Within r2SCAN+rVV10, the (1 0 2) face of monoclinic Sb2Sr (space group P21/m) is found to have an E_surf of 0.61 J m⁻². Within r²SCAN, triclinic Cu8Ga7MoO16 (space group P1) is found to have an enthalpy of formation of -1.28 eV/atom. tetragonal AlGa4N5 (space group I-4m2) was studied in r²SCAN, where its bulk elastic modulus equals 199 GPa. rhombohedral AlPSZn (space group R3m) was studied in r2SCAN+rVV10, where its net magnetic moment μ equals 0.00 Bohr magnetons per atom.